DFT results

We ran r2SCAN on v_{Al}⁰ in Al₂HfMg (P4/mmm, no. 123) (32-atom simulation cell, with respect to the elemental phases) (remark: doubtful) and found that its formation energy is 2.0 eV. When a neutral Cu vacancy in YCu2Ga2 (I4/mmm) (25-atom cell, from the pure elements) is calculated with PBEsol, the formation energy is 0.6 eV. When v_{Sn}⁰ (site 2 of 3) in Sn₄Au₃Ba₂As (P4̄m2, no. 115) (30-atom simulation cell, with respect to the elemental phases) is calculated with PET-OMAD-S (machine-learned potential), the formation energy is 1.2 eV. When a neutral Pb vacancy (site 1 of 4) in Pb6SeTe5 (Pmmm) (24-atom cell, from the pure elements) is calculated with HSE06 (remark: doubtful: it includes the strain energy of another functional's geometry), the formation energy is 2.5 eV. We ran LDA on v_{Cs}⁰ in CsB₃H₈ (Cmcm, no. 63) (72-atom simulation cell, with respect to the elemental phases) (remark: doubtful: it includes the strain energy of another functional's geometry) and found that its formation energy is 5.8 eV. When Ge_{Nb}⁰ in PtNbGe (P6̄m2, no. 187) (36-atom simulation cell, with respect to the elemental phases) is calculated with r2SCAN, the formation energy is 1.9 eV. We ran PET-MAD-S 1.6 (machine-learned potential) on a neutral S vacancy (site 1 of 8) in a sheet of PtSnNb2S8 (36-atom cell, from the pure elements) and found that its formation energy is 1.5 eV. When v_{Se}⁰ (4-fold site) in KRbSe₅ (Cm, no. 8) (28-atom simulation cell, with respect to the elemental phases) is calculated with LDA (remark: doubtful: it includes the strain energy of another functional's geometry), the formation energy is 1.5 eV.